First-principles data

compound & space group & method & calculated band gap [eV] \\
\hline
lanthanum magnesium chromium oxide (La$_{2}$MgCrO$_{6}$) & P$\bar{1}$, #2 & HSE06 & 2.18 \\
hafnium zirconium oxide (HfZr$_{3}$O$_{8}$) & I$\bar{4}$2m, #121 & HSE06 & 5.83 \\
nickel indium telluride (Ni$_{6}$InTe$_{2}$) & I4mm, #107 & LDA & 0.00 \\
InAsSe & Pnma, #62 & an optimally tuned hybrid with spin-orbit coupling & 1.32 \\
K$_{2}$SiN$_{2}$ & Ibam, #72 & HSE06 & 3.22 \\
barium rhodium antimonide (BaRh$_{5}$Sb$_{3}$) & Cmcm, #63 & r2SCAN & 0.00 \\
magnesium indium bromide (MgInBr$_{3}$) & Pnma, #62 & r2SCAN+rVV10 & 2.05 \\
Mg$_{2}$Cd$_{2}$Te$_{3}$Se & Cm, #8 & HSE06 & 2.13 \\